r²SCAN gives CuFe3O6 in #5 a theoretical density of 5.15 g/cc, a formation energy with respect to competing phases of 47 meV atom⁻¹ and a cohesive energy (E_coh) of 4.87 eV per atom. r2SCAN+U gives NaCaMnO4 in Imma a theoretical density of 3.44 g/cc and a formation energy with respect to competing phases of 143 meV atom⁻¹.